First-principles data

1. RhAl in Pm-3m, F trapped at a vacancy of Al: RPBE on rescaled r²SCAN geometries (remark: not checked against measurements) common logarithm of the vacancy content per matrix atom that puts half of the F in F–vacancy complexes at 100 °C -21.4, common logarithm of the vacancy content per matrix atom that puts half of the F in F–vacancy complexes at 400 °C -12.3, common logarithm of the vacancy content per matrix atom that puts half of the F in F–vacancy complexes at 800 °C -8.1
2. Ag in Fm-3m, F trapped at a vacancy: r2SCAN meta-GGA (remark: not checked against measurements; it has a very soft mode at the vacancy, so its vibrations are rough) common logarithm of the vacancy content per matrix atom that puts half of the F in F–vacancy complexes at 100 °C -19.8, common logarithm of the vacancy content per matrix atom that puts half of the F in F–vacancy complexes at 400 °C -12.1, common logarithm of the vacancy content per matrix atom that puts half of the F in F–vacancy complexes at 800 °C -8.6
3. AlN2Ti in I4_1/amd, fluorine trapped by the nitrogen vacancy: PBEsol on rescaled r²SCAN geometries (remark: not checked against measurements) common logarithm of the vacancy content per matrix atom that puts half of the F in F–vacancy complexes at 100 °C -74.9, common logarithm of the vacancy content per matrix atom that puts half of the F in F–vacancy complexes at 400 °C -41.6, common logarithm of the vacancy content per matrix atom that puts half of the F in F–vacancy complexes at 800 °C -26.2
4. Al2Cu in I4/mcm, fluorine trapped by the aluminum vacancy: r2SCAN meta-GGA (remark: not checked against measurements) common logarithm of the vacancy content per matrix atom that puts half of the F in F–vacancy complexes at 100 °C -10.3, common logarithm of the vacancy content per matrix atom that puts half of the F in F–vacancy complexes at 400 °C -6.1, common logarithm of the vacancy content per matrix atom that puts half of the F in F–vacancy complexes at 800 °C -4.1
5. NiAl in Pm-3m, F trapped at a vacancy of Al: PBEsol on rescaled r²SCAN geometries (remark: not checked against measurements; the lone vacancy reconstructs, with one Ni atom moved from its own site to a site of Al) common logarithm of the vacancy content per matrix atom that puts half of the F in F–vacancy complexes at 100 °C -28.1, common logarithm of the vacancy content per matrix atom that puts half of the F in F–vacancy complexes at 400 °C -15.8, common logarithm of the vacancy content per matrix atom that puts half of the F in F–vacancy complexes at 800 °C -10.1
6. TiAl3 in I4/mmm, F trapped at a vacancy of Ti: r²SCAN+rVV10 on rescaled r²SCAN geometries (remark: not checked against measurements) common logarithm of the vacancy content per matrix atom that puts half of the F in F–vacancy complexes at 100 °C -23.2, common logarithm of the vacancy content per matrix atom that puts half of the F in F–vacancy complexes at 400 °C -13.4, common logarithm of the vacancy content per matrix atom that puts half of the F in F–vacancy complexes at 800 °C -8.8
7. AlRu in Pm-3m, fluorine trapped by the aluminum vacancy: r²SCAN+rVV10 on rescaled r²SCAN geometries (remark: not checked against measurements; the lone vacancy reconstructs, with one Ru atom moved from its own site to a site of Al) common logarithm of the vacancy content per matrix atom that puts half of the F in F–vacancy complexes at 100 °C -43.3, common logarithm of the vacancy content per matrix atom that puts half of the F in F–vacancy complexes at 400 °C -24.2, common logarithm of the vacancy content per matrix atom that puts half of the F in F–vacancy complexes at 800 °C -15.3